Q: What does r²SCAN give for La2Re2Si2C [C2/m]?
A: The D_calc is 8.78 g/cm3, the E_hull (compound itself excluded from the hull) is -47 meV atom⁻¹, the cohesive energy of the solid is 6.27 eV atom⁻¹ and the density of states at the Fermi level is 0.54 per eV per atom.